Calculations on neutral H_i in NbPt7 (space group C2/m, no. 12) (32-atom host supercell, Pt-rich regime) with HSE06 (remark: doubtful: it includes the strain energy of another functional's geometry) yield a formation enthalpy of 0.43 eV. With PBEsol, we obtain for a neutral Sb-on-Te antisite (site 1 of 3) in Sb2SeTe2 (space group P-1) (30-atom cell, from the pure elements) (remark: doubtful: it includes the strain energy of another functional's geometry) a formation enthalpy of 0.81 eV. With N12, we obtain for neutral Vac_O (site 8 of 8) in Mg2CdZn5O8 (space group R3m, no. 160) (48 atoms per supercell, pure elements as reference) (remark: doubtful: it includes the strain energy of another functional's geometry) a formation enthalpy of 1.86 eV. Calculations on neutral N_i in Ca3Ag2Al9 (space group C2/m, no. 12) (28 atoms per supercell, pure elements as reference) with r2SCAN yield a formation enthalpy of -1.09 eV.